r2SCAN predicts that MgAg3Au2 (space group R32) has a DOS at E_F of 0.27 per eV per atom.
r²SCAN + SOC gives the barium bismuth oxide Ba₃Bi₂O₆ (space group P-1) a spin splitting of the valence band of 0.00 meV, a spin-splitting parameter α of the valence band of 0.00 eV Å, a spin-orbit-induced spin splitting in the conduction band of 0.00 meV and a k-linear conduction-band spin-splitting coefficient of 0.00 eV Å.